| Formula | System | Method | Remark | Result |
|---|---|---|---|---|
| bare Ta(110) | ordered monolayer of the carboxylic acid C19H38O2 (R-COOH → RCOO* + ½ H2, R = octadecyl), 3.72 molecules per nm², 2 per cell | optB88-vdW on rev-vdW-DF2 geometries | not checked against measurements; a carboxylate has bent over, and binds through its carbon too | energy of reaction per attached molecule starting from the unfunctionalised substrate and the gas (negative if downhill) -5.62 eV |
| clean alpha-Al2O3 (1-102) | ordered monolayer of the thiol C12H26S (R-SH → RS* + H*, R = dodecyl, H* on a surface anion), coverage 2.74 molecules nm⁻², 2 per surface cell | optB88-vdW on rev-vdW-DF2 geometries | not checked against measurements | energy of reaction per attached molecule starting from the unfunctionalised substrate and the gas (negative if downhill) -2.65 eV |
| bare GaN(10-10) | ordered monolayer of the phosphonic acid C11H25O4P (R-PO(OH)2 → RPO3H* + H*, R = 11-hydroxyundecyl, H* on a surface anion), 4.06 molecules per nm², 2 per cell | rev-vdW-DF2 | not checked against measurements; protons moved, so the layer isn't quite the equation's product | energy of reaction per attached molecule starting from the unfunctionalised substrate and the gas (negative if downhill) -5.19 eV; SAM formation energy per area vs the unfunctionalized surface and gas-phase precursor (favorable when negative) -21.0 eV/nm² |
| bare tetragonal SrTiO3(001), SrO-ended | ordered monolayer of the thiol C4H10S (R-SH → RS* + H*, R = butyl, H* on a surface anion), coverage 4.95 molecules nm⁻², 3 per surface cell | rev-vdW-DF2 | not checked against measurements; protons moved, so the layer isn't quite the equation's product | energy of reaction per attached molecule starting from the unfunctionalised substrate and the gas (negative if downhill) -1.41 eV; SAM formation energy per area vs the unfunctionalized surface and gas-phase precursor (favorable when negative) -7.0 eV/nm² |
| bare (111)-oriented rhodium surface | ordered monolayer of the phosphonic acid C8H19O3P (R-PO(OH)2 → RPO3* + H2, R = octyl), coverage 4.02 molecules nm⁻², 1 per surface cell | optB88-vdW on rev-vdW-DF2 geometries | not checked against measurements | energy of reaction per attached molecule starting from the unfunctionalised substrate and the gas (negative if downhill) -1.77 eV |
| bare (111)-oriented gold surface | ordered monolayer of the phosphonic acid C11H25O3P (R-PO(OH)2 → RPO3H* + ½ H2, R = undecyl), coverage 3.92 molecules nm⁻², 2 per surface cell | rev-vdW-DF2 | not checked against measurements; without the herringbone reconstruction | energy of reaction per attached molecule starting from the unfunctionalised substrate and the gas (negative if downhill) -1.23 eV; SAM formation energy per area vs the unfunctionalized surface and gas-phase precursor (favorable when negative) -4.8 eV/nm²; bare-substrate work function 5.49 eV |
| bare (111)-oriented silver surface | ordered monolayer of the alcohol C12H26O (R-OH → RO* + ½ H2, R = dodecyl), coverage 5.56 molecules nm⁻², 2 per surface cell | optB88-vdW on rev-vdW-DF2 geometries | not checked against measurements | energy of reaction per attached molecule starting from the unfunctionalised substrate and the gas (negative if downhill) -1.16 eV |
| bare (111)-oriented iridium surface | ordered monolayer of the phosphonic acid C8H19O3P (R-PO(OH)2 → RPO3* + H2, R = octyl), coverage 4.49 molecules nm⁻², 2 per surface cell | optB88-vdW on rev-vdW-DF2 geometries | not checked against measurements; a thicker slab probably binds a little more strongly | energy of reaction per attached molecule starting from the unfunctionalised substrate and the gas (negative if downhill) -1.83 eV |